Calculated properties

OSiMe3- and OH-terminated amorphous SiO₂ (2.1 and 2.1 per nm², respectively), C atom (in C5H9N2, which has no bond to the surface; bonded to H, C and N; one of 2 alike) of reacted 1,3-dimethylimidazol-2-ylidene (turned into C5H9N2 (with H from the slab, with no bond to the surface)), coverage 0.69 per nm² by HSE06 ΔSCF on r2SCAN+rVV10 geometries (remark: its lab check passed, but had no case like this; one small patch, and a learned potential made the glass; the surface is metastable, as it has a lower form; other products may be lower) → core-level C 1s binding energy (from the vacuum level of the adsorbate-free surface, calibrated to one measured line) 291.88 eV
bare monoclinic HfO2(001), C atom (bonded to H and 2 C, and to Hf of the surface; one of 2 alike) of intact adsorbed Ru(EtCp)2, coverage 0.95 per nm² by r2SCAN ΔSCF on r2SCAN+rVV10 geometries (remark: its lab check passed, but had no case like this; the surface is metastable, as it has a lower form; partly dissociated, with a bond stretched by over 18%; a bond of the surface opens) → core-level C 1s binding energy (from the vacuum level of the adsorbate-free surface, calibrated to one measured line) 289.79 eV